DFT results

HSE06 ΔSCF on r²SCAN+rVV10 geometries gives a surface Al atom (bonded to 4 O, and to Cl of the adsorbate; 1.5 Å below the adsorbate-free surface's top heavy atom) beside reacted HCl (split into Cl (on Al) and H (on O)) on a-Al$_{2}$O$_{3}$ functionalized with OH at 7.2 groups/nm² (coverage 0.90 per nm²) (remark: its lab check passed, but had no case like this; one small patch, and a learned potential made the glass; the surface is metastable, as it has a lower form; other products may be lower) a ΔE$_{B}$(Al 2p3/2) relative to the substrate line of 0.75 eV.